compound & space group & functional & remark & formation energy [eV/atom] & experiment \\
\hline
sodium tantalum niobium oxide (Na$_2$TaNbO$_6$) & Pmm2, #25 & LAK & doubtful: it includes the strain energy of another functional's geometry & -2.8 & - \\
yttrium monoaluminate (YAlO$_3$) & R$\bar{3}$c, #167 & PBE & - & -3.3 & YAlO3 (perovskite, Pnma): formation enthalpy -1813.4 kJ/mol (298 K) \\
cesium magnesium chromium fluoride (CsMgCrF$_6$) & Imma, #74 & PBE+U & - & -3.4 & - \\
zinc-blende SiGe & F-43m & LDA & doubtful: it includes the strain energy of another functional's geometry & 0.0 & - \\
Mn$_2$STe & R$\bar{3}$m, #166 & PBEsol & doubtful & -0.2 & - \\
Pd-Cd compound PdCd$_3$ & Pm$\bar{3}$m, #221 & LAK & - & -0.2 & - \\
TiSiC$_2$ & P6$_3$mc, #186 & PET-OMAD-S (machine-learned potential) & - & -0.1 & - \\
niobium tungsten oxide (NbWO$_4$) & Cm, #8 & PBE+D3(BJ) & - & -2.1 & - \\
silver arsenide (AgAs$_2$) & Pnnm, #58 & MACE-MPA-0 (machine-learned potential) & doubtful: it relaxed to a cell whose proportions differ from the given one's by over 8% & 0.1 & - \\
magnesium zinc oxide (MgZn$_4$O$_5$) & I$\bar{4}$m2, #119 & PBEsol & - & -1.7 & - \\
Zn$_2$SnGeO$_6$ & R3, #146 & PBEsol & - & -1.6 & - \\
cesium rhenium sulfide (CsReS$_4$) & I4$_1$/amd, #141 & PBEsol & - & -0.5 & - \\